1. Li8Be4SnGe3 (space group P-43m, No. 215): HSEsol (remark: doubtful: it includes the strain energy of another functional's geometry) ΔH_mix relative to Li2BeSn (F-43m) and Li2BeGe (F-43m) 10.89 meV/atom